Simulation summary

Calculations on stillwellite-type strontium borophosphate with r²SCAN yield a r2SCAN-BTE phonon thermal conductivity at 300 K, maximised over all directions of 3.31 W/m-K.
With r²SCAN, we obtain for Rb$_{2}$SiAs$_{2}$ (Ibam) a r2SCAN-BTE phonon thermal conductivity at 300 K, maximised over all directions of 2.47 W/m-K and a κ$_{L}$/κ$_{L}$,bulk for a grain size of 50 nm (r2SCAN, 300 K) of 70 %.
Calculations on SrGe$_{2}$O$_{5}$ (Cmce) with r²SCAN yield a r2SCAN-BTE phonon thermal conductivity at 300 K, maximised over all directions of 4.74 W/m-K.
With r²SCAN, we obtain for B3 aluminium antimonide a r2SCAN-BTE phonon thermal conductivity at 300 K, maximised over all directions of 60.94 W/m-K.
Calculations on zinc telluride (F$\bar{4}$3m) with r²SCAN yield a r2SCAN-BTE phonon thermal conductivity at 300 K, maximised over all directions of 18.97 W/m-K.
Calculations on SrWN$_{3}$ (P2$_{1}$/c) (temperature: 300, grain: 20) with r²SCAN+rVV10 yield a r2SCAN-BTE phonon thermal conductivity at 300 K, maximised over all directions of 5.00 W/m-K, a κ$_{L}$ (avg., isotopically pure, 300 K, r2SCAN-BTE) of 4.09 W/m-K, a four-phonon (4ph) share of scattering among the phonons responsible for heat transport at 300 K from the Peierls–Boltzmann equation in r2SCAN of 6.8 %, a phonon mean free path at 50% cumulative lattice thermal conductivity at 300 K (BTE, r2SCAN) of 19.7 nm, a lattice thermal conductivity along the a axis at 300 K from the Boltzmann transport equation with r2SCAN of 3.98 W/m-K and a BTE-calculated b-direction phonon thermal conductivity κ$_{ph}$ at 300 K in r2SCAN of 3.36 W/m-K.
Calculations on AgZn2GaSe4 (Cm) with r²SCAN+rVV10 yield a r2SCAN-BTE phonon thermal conductivity at 300 K, maximised over all directions of 1.74 W/m-K.
With r²SCAN, we obtain for MgZnO2 (Pna21) (temperature: 300) a r2SCAN-BTE phonon thermal conductivity at 300 K, maximised over all directions of 26.91 W/m-K, a κ$_{L}$ (avg., isotopically pure, 300 K, r2SCAN-BTE) of 26.32 W/m-K, a four-phonon (4ph) share of scattering among the phonons responsible for heat transport at 300 K from the Peierls–Boltzmann equation in r2SCAN of 5.5 %, a phonon mean free path at 50% cumulative lattice thermal conductivity at 300 K (BTE, r2SCAN) of 160.7 nm, a lattice thermal conductivity along the a axis at 300 K from the Boltzmann transport equation with r2SCAN of 23.62 W/m-K and a BTE-calculated b-direction phonon thermal conductivity κ$_{ph}$ at 300 K in r2SCAN of 24.27 W/m-K.
With r²SCAN, we obtain for LaBiSe (P4/nmm) (temperature: 300, grain: 20) (remark: without scattering by electrons) a r2SCAN-BTE phonon thermal conductivity at 300 K, maximised over all directions of 5.33 W/m-K, a κ$_{L}$ (avg., isotopically pure, 300 K, r2SCAN-BTE) of 3.97 W/m-K, a lattice thermal conductivity along the a axis at 300 K from the Boltzmann transport equation with r2SCAN of 1.41 W/m-K, a BTE-calculated b-direction phonon thermal conductivity κ$_{ph}$ at 300 K in r2SCAN of 5.33 W/m-K and a lattice thermal conductivity κ$_{L}$ in the c direction at 300 K from the phonon BTE with the r2SCAN functional of 5.06 W/m-K.
Calculations on andalusite (Al$_{2}$SiO$_{5}$) (temperature: 300) with r²SCAN yield a r2SCAN-BTE phonon thermal conductivity at 300 K, maximised over all directions of 14.28 W/m-K, a κ$_{L}$ (avg., isotopically pure, 300 K, r2SCAN-BTE) of 11.80 W/m-K, a four-phonon (4ph) share of scattering among the phonons responsible for heat transport at 300 K from the Peierls–Boltzmann equation in r2SCAN of 6.9 %, a phonon mean free path at 50% cumulative lattice thermal conductivity at 300 K (BTE, r2SCAN) of 49.8 nm, a lattice thermal conductivity along the a axis at 300 K from the Boltzmann transport equation with r2SCAN of 7.91 W/m-K and a BTE-calculated b-direction phonon thermal conductivity κ$_{ph}$ at 300 K in r2SCAN of 12.97 W/m-K. When it is measured, the thermal conductivity is 7.57 W/(m K) (andalusite, polycrystal, 298 K).
Calculations on Cs$_{2}$NaVO$_{4}$ (P2$_{1}$/m) with r²SCAN+rVV10 yield a r2SCAN-BTE phonon thermal conductivity at 300 K, maximised over all directions of 1.15 W/m-K.
Calculations on YZnAsO (P4/nmm) with r²SCAN yield a r2SCAN-BTE phonon thermal conductivity at 300 K, maximised over all directions of 6.56 W/m-K.